First-principles data

CaPdGe [P21/c]
functional: HSE12s
cell volume per atom: 20.7 Å^3/atom

HfMnCoPt [Pmmm]
functional: DFT (PBEsol)
theoretical bandgap: 0.00 eV

Mg3SnSi2O8 [C2/m], (100) biaxial strain, ε = -1%
functional: GW (G0W0@HSE06)
theoretical Eg (direct): 4.539 eV

Ni8N [Fm-3m]
functional: DFT (PBEsol)
mean density of states in a window of roughly ±0.2 eV centred on EF: 1.393 states/eV per atom
degree of spin polarisation around EF: -41.16 %
GH: 74.17 GPa
polycrystalline Young's modulus (Hill): 200.7 GPa
C11: 304.0 GPa
C12: 188.8 GPa

BeZnSe2 [Cm]
functional: DFT (PBEsol)
remark: doubtful: it relaxed to a cell whose proportions differ from the given one's by over 8%
cell volume per atom: 19.6 Å^3/atom

Ti2VSe6 [C2/m]
functional: rev-vdW-DF2
magnetization M: 0.07 Bohr magnetons per atom

Pb4SSe2Te [P4mm]
functional: mTASK
hole effective mass (harmonic mean over directions): 0.181 m_0

RuCo2NiAl2 [P3m1], P = 5 GPa
functional: HSE06 hybrid DFT
cell volume per atom: 11.9 Å^3/atom